When Sn substituting for Zr (SnZr) in monoclinic ZrO2 (space group P2_1/c) (neutral charge state) is calculated with HSE06, the interatomic distance r between Sn and its 4th–5th closest O atoms is 2.13 Å, the k_stretch(Sn–O) for the 4th–5th nearest O is 4.3 eV/Å², the 6th shortest Sn–O interatomic distance is 2.19 Å, the k_stretch(Sn–O) for the 6th nearest O is 1.0 eV/Å², the 7th shortest Sn–O interatomic distance is 2.37 Å and the k_stretch(Sn–O) for the 7th nearest O is -1.9 eV/Å².